Computed values

formula & space group & system & method & remark & result \\
\hline
trigonal LaPtSbO$_6$ & P312 & (11$\bar{2}$0) surface, 10.5 Å thick film & HSE06 & - & calculated electronic band gap 2.37 eV \\
YCo$_2$BGe & - & (100) thin film, film thickness ~7 Å, plane indexed on the ordered lattice, Ni replacing the outermost Co atoms & PBEsol & - & mean density of states in a window of roughly ±0.2 eV centred on E$_F$ 0.617 states/eV per atom \\
tetragonal GdFe$_2$B$_2$ & I4/mmm & (100) surface, 7.2 Å thick film & HSE06 & - & calculated electronic band gap 0.00 eV \\
rhombohedral CoCuAl$_3$ & R3m & - & SevenNet-l3i5 (machine-learned potential) & - & volume 14.0 Å^3/atom \\
ErFe2B2 & I4/mmm, no. 139 & - & PBEsol & - & magnetic moment per atom 0.80 μ_B/atom \\
tetragonal Fr$_2$PtH$_2$ & I4/mmm & (100) surface, 6.6 Å thick film & MS-PBEl & doubtful: it includes the strain energy of another functional's geometry & γ$_{surf}$ 0.47 J/m2 \\
monoclinic Cu$_2$Sb$_2$S$_5$ & C2/m & isolated sheet, 2L & r2SCAN+D3(BJ)-ATM+SOC & - & cleavage energy 0.30 J/m2 \\
trigonal HgGaTeI & P3m1 & isolated sheet, 2L & r2SCAN+rVV10 & - & hole conductivity effective mass (directional harmonic mean) 3.333 m_0 \\
tetragonal CuGaAl & P4/nmm & (100) surface, 16.3 Å thick film & PBEsol & - & work function 4.56 eV \\
TaAgS2 & P63/mmc & (10-10) surface, 8.5 Å film & r2SCAN & - & work function 4.32 eV \\
hexagonal Au$_6$InSb & P$\bar{6}$m2 & - & HSE06 & - & heat of formation -0.03 eV atom⁻¹ \\
cubic FeRhCoGa & F$\bar{4}$3m & (110) surface, 4.1 Å thick film & optPBE-vdW & doubtful & degree of spin polarisation around E$_F$ -48.11 % \\
orthorhombic La$_3$Cu & Pnma & K atom occupying a La lattice site (KLa) (15-fold site), substituted fraction x = 1/24 & WC & - & mean density of states in a window of roughly ±0.4 eV centred on E$_F$ 1.340 states/eV per atom \\
rhombohedral tristrontium dibismuthide (Sr$_3$Bi$_2$) & R$\bar{3}$c & (10$\bar{1}$1) surface, 10.4 Å thick film & PBEsol+D3(BJ) & - & ionization potential (IP) 3.43 eV \\
cubic Mg$_2$NiCu & Fm$\bar{3}$m & - & LDA & - & wavenumber of the lowest-lying optical phonon at the Brillouin zone centre (negative if imaginary) 120.1 1/cm \\
rhombohedral Ca$_3$Ag$_2$Al$_7$ & R$\bar{3}$m & - & optB88-vdW & - & mean density of states in a window of roughly ±0.4 eV centred on E$_F$ 0.393 states/eV per atom \\
GaAl7N8 & Fmm2 & neutral N vacancy (site 2 of 5), 64-atom cell & r2SCAN & - & net spin magnetization integrated over the cell 1 μ_B; largest on-site spin moment 0.087 μ_B \\
hexagonal SrHgPb & P6$_3$mc & (11$\bar{2}$0) surface, 7.5 Å thick film & r2SCAN & - & EA 3.59 eV \\
rhombohedral AuCu$_2$Sn$_3$ & R$\bar{3}$ & (11$\bar{2}$0) surface, 7.3 Å thick film & HSEsol & - & mean density of states in a window of roughly ±0.2 eV centred on E$_F$ 0.425 states/eV per atom \\
orthorhombic Ga$_5$As$_3$Se$_3$ & Pmm2 & - & r2SCAN & - & a 3.951 Å; lattice constant b 11.84 Å; unit-cell edge length c 5.655 Å \\
Nb2SSeTe2 & P3m1 & neutral Se vacancy, 24-atom cell & LDA & doubtful: the cells may differ in a second way, such as a distortion that only some of them made, so their differences needn't come from the stated change & mean density of states in a window of roughly ±0.4 eV centred on E$_F$ 0.566 states/eV per atom \\
A15 Ti$_3$Au & - & Si atom occupying an Au lattice site (SiAu), substituted fraction x = 1/8 & PBEsol & - & substitution energy -0.51 eV \\
PtB & - & (100) film, about 8 Å thick, with Co for the outermost Pt & HSE06 & - & mean density of states in a window of roughly ±0.2 eV centred on E$_F$ 0.153 states/eV per atom; degree of spin polarisation around E$_F$ -22.78 %; largest on-site spin moment 1.810 μ_B \\
2H-vanadium(IV) selenide & P6$_3$/mmc & isolated sheet, 1-layer & rVV10 & - & EA 5.37 eV \\
hexagonal KScO$_2$ & P6$_3$/mmc & N atom occupying an O lattice site (NO), substituted fraction x = 1/16 & HISS & - & calculated HOMO-LUMO gap 3.083 eV; net spin magnetization integrated over the cell 1 μ_B; largest on-site spin moment 0.750 μ_B \\
tetragonal Ta$_2$VW$_3$ & P4/mmm & neutral vanadium antisite on the Ta site, 24 atoms per supercell & r2SCAN & - & mean outward displacement of first-shell atoms from the defect site -0.022 Å; maximum change in position of a host atom 0.038 Å \\
Co2Pd2Ni5 & C2/m & - & PBEsol & - & mean density of states in a window of roughly ±0.4 eV centred on E$_F$ 1.236 states/eV per atom; degree of spin polarisation around E$_F$ -66.58 %; VRH shear modulus G 98.48 GPa; VRH-averaged elastic modulus E 257.3 GPa; largest on-site spin moment 1.858 μ_B; Poisson's ratio (Voigt–Reuss–Hill average) 0.306 \\
orthorhombic Ru$_3$CoNi$_2$Al$_6$ & Amm2 & Ag atom occupying a Ru lattice site (AgRu) (next to 8 Al, 2 Co, 1 Ni and 3 Ru), substituted fraction x = 1/6 & HSE06 & - & mean density of states in a window of roughly ±0.4 eV centred on E$_F$ 0.203 states/eV per atom \\
PtNi2Cu3 & Cm & (010) surface, 3.9 Å film & vdW-DF-C09 & doubtful & degree of spin polarisation around E$_F$ -44.17 % \\
tetragonal PdAuCu$_4$Al$_6$ & I4/mmm & - & SevenNet-l3i5 (machine-learned potential) & doubtful: the cell and its end members may not have kept one structure & E$_{mix}$ (ref. PdCu$_2$Al$_3$ and AuCu$_2$Al$_3$, both P4/mmm) 4.125 meV atom⁻¹ \\
YNi4Cu8 & C2/m & neutral Cu vacancy (10-fold site), 26-atom cell, from the pure elements & OFR2 & doubtful: it includes the strain energy of another functional's geometry & defect formation energy 1.36 eV \\
L12 FePd$_3$ & - & Cd atom occupying a Fe lattice site (CdFe), substituted fraction x = 1/8 & r2SCAN & - & a 3.876 Å; mean dopant-site bond length (CN = 12) 2.802 Å; relative variation of the volume per atom 1.206 % \\